Computed values

Q: What does WC give for Y2ScCu3O6 (C2/m) (remark: doubtful: it includes the strain energy of another functional's geometry)?
A: The formation energy referenced to the R-3m phases of ScCuO2 and YCuO2 is 10.59 meV per atom.

Task: estimate the r2SCAN+D3(BJ)-ATM+SOC result for hexagonal Al3ZnSc2 (P63/mmc).
Answer: ΔHf -0.51 eV atom⁻¹